Computed values

Task: estimate the DFT (r2SCAN) result for As$_{2}$Te$_{2}$Se (space group No. 12).
Answer: r2SCAN electron-phonon coupling constant λ at a doping of 0.05 electrons per atom 0.74, ω$_{log}$ (r2SCAN, electron doping of 0.05 e/atom) 8.4 meV, superconducting critical temperature T$_{c}$ at an electron doping of 0.05 per atom (anisotropic theory, r2SCAN) 3.3 K and r2SCAN superconducting T$_{c}$ for n-type doping of 0.05 electrons/atom 3.5 K

Q: What does DFT (r2SCAN) give for TaCaBaN$_{3}$ (space group No. 4)?
A: The r2SCAN electron-phonon coupling constant λ at a doping of 0.05 electrons per atom is 0.79, the ω$_{log}$ (r2SCAN, electron doping of 0.05 e/atom) is 17.5 meV, the superconducting critical temperature T$_{c}$ at an electron doping of 0.05 per atom (anisotropic theory, r2SCAN) is 8.7 K and the r2SCAN superconducting T$_{c}$ for n-type doping of 0.05 electrons/atom is 8.3 K.